formula	space group	case	functional	remark	result
NbW3	Fm-3m	-	DFT-HSE06	-	DOS near EF (about ±0.4 eV) 0.339 states/eV per atom
MgTa3B8	P6/mmm	neutral B vacancy (site 2 of 2), 48-atom cell	DFT-HSE06	-	DOS near EF (about ±0.4 eV) 0.204 states/eV per atom
Ta6S11Br	P31m	close pair	r²SCAN+D3(BJ)-ATM	-	DOS near EF (about ±0.4 eV) 0.526 states/eV per atom
SnGe5Si8	R3m	-	optPBE-vdW	-	DOS near EF (about ±0.4 eV) 0.095 states/eV per atom
LaIrZn	P-62m	-	optB88-vdW	-	DOS near EF (about ±0.4 eV) 0.491 states/eV per atom
CoCuAl4	P3m1	-	HISS	-	DOS near EF (about ±0.4 eV) 0.303 states/eV per atom; spin polarization P close to the Fermi level -8.48 %; largest local spin magnetic moment μ_spin 1.916 μB
Sr2AuAl7	P4mm	Ga-on-Al substitution (site 1 of 5), 1 in 28	DFT-PBEsol	-	DOS near EF (about ±0.4 eV) 0.298 states/eV per atom
LaCoIr	Imma	Pt-on-Co substitution, 8.33% Pt	DFT-HSE06	-	DOS near EF (about ±0.4 eV) 0.535 states/eV per atom
Fe3Co3Ga2	Pmmm	-	rev-vdW-DF2	-	DOS near EF (about ±0.4 eV) 0.825 states/eV per atom; spin polarization P close to the Fermi level -26.11 %; largest local spin magnetic moment μ_spin 2.656 μB
Ti12AgIn3	P4/mmm	Pb substituting for In (site 2 of 2), 1 in 6	vdW-DF-C09	-	DOS near EF (about ±0.4 eV) 1.373 states/eV per atom
Pd6Sn2Te	P-62m	neutral Pd-on-Sn antisite, 27-atom cell	DFT-r2SCAN	-	DOS near EF (about ±0.4 eV) 0.343 states/eV per atom
Y2RuNi3Ga4	P-4m2	Zn substituting for Ga (site 2 of 3), 1 in 16	DFT-PBEsol	-	DOS near EF (about ±0.4 eV) 0.614 states/eV per atom
LaZnC	C2/m	Ni substituting for Zn, 1 in 8	DFT-HSE06	-	DOS near EF (about ±0.4 eV) 0.571 states/eV per atom
Y8Si3PTe4	R-3m	-	mBEEF	-	DOS near EF (about ±0.4 eV) 0.194 states/eV per atom
ordered Si1.5Ge0.5C	P2	Bi-on-Ge substitution, 1 in 4	r²SCAN+D3(BJ)	-	DOS near EF (about ±0.4 eV) 0.079 states/eV per atom
Ti6O	P-31c	-	DFT-HSE06	-	DOS near EF (about ±0.4 eV) 0.454 states/eV per atom
ordered InP0.375Sb0.625	P4mm	-	DFT-r2SCAN	-	DOS near EF (about ±0.4 eV) 0.369 states/eV per atom
CaTi2O4-type FeCr2O4	-	neutral O vacancy (next to 3 Cr and 2 Fe), 42-atom cell	DFT-r2SCAN	-	DOS near EF (about ±0.4 eV) 0.213 states/eV per atom; spin polarization P close to the Fermi level 4.78 %; net spin magnetic moment per cell 0.336 μB; largest local spin magnetic moment μ_spin 3.630 μB
In7Sn3	P6_3mc	Cd-on-In substitution (6-fold site), 1 in 28	HSEsol	-	DOS near EF (about ±0.4 eV) 0.453 states/eV per atom
Cu2SO5	C2/m	Bi substituting for Cu (4-fold site), 12.5% Bi	DFT-PBEsol	doubtful: the moment doesn't fit the electron count, so bands are partly filled on this k-mesh	DOS near EF (about ±0.4 eV) 0.332 states/eV per atom; spin polarization P close to the Fermi level -6.47 %; net spin magnetic moment per cell 5.081 μB; largest local spin magnetic moment μ_spin 0.535 μB
Yb2CdS4	I4_1/amd	-	DFT-HSE06	-	DOS near EF (about ±0.4 eV) 0.544 states/eV per atom
Ti3MoGe8	Pm	-	DFT-PBEsol	-	DOS near EF (about ±0.4 eV) 0.497 states/eV per atom; enthalpy of mixing ΔH_mix from the Pnma end members TiGe2 and MoGe2 62.68 meV/atom
La2Pd6BSn	C2/m	neutral La-on-Pd antisite defect, 30-atom cell	DFT-PBEsol	-	DOS near EF (about ±0.4 eV) 0.433 states/eV per atom
Sc4InN3	P6_3/mmc	-	DFT-r2SCAN	-	DOS near EF (about ±0.4 eV) 0.247 states/eV per atom